Computed values

r2SCAN with HSE06 band edges predicts that Ca_C in beta-silicon carbide (μi = μi(pure element) for every species) (remark: not converged with the cell's size; not checked against measurements) has a formation energy with Fermi level in mid gap of 8.69 eV and a most stable charge with Fermi level in mid gap of 2 e. HSE06 gives Al_i in HZO (P2_1, no. 4) (ordered alloy, elemental reference states for all atomic chemical potentials) (remark: a lower state may be missing; not checked against measurements) a formation energy with Fermi level in mid gap of -0.38 eV, a most stable charge with Fermi level in mid gap of 3 e, a formation energy with Fermi level at valence band top (charge +3) of -8.99 eV, a formation energy with Fermi level at valence band top (charge +2) of -4.49 eV, a formation energy with Fermi level at valence band top (charge +1) of 0.16 eV and a formation energy with Fermi level at valence band top (charge 0) of 4.97 eV. HSE06 predicts that P_Zr in zirconia (P4_2/nmc, no. 137) (μi = μi(pure element) for every species) (remark: a hybrid suits this metal reservoir poorly; not checked against measurements) has a formation energy with Fermi level in mid gap of 4.52 eV, a most stable charge with Fermi level in mid gap of 1 e, a formation energy with Fermi level at valence band top (charge +1) of 1.65 eV and a formation energy with Fermi level at valence band top (charge -1) of 10.71 eV.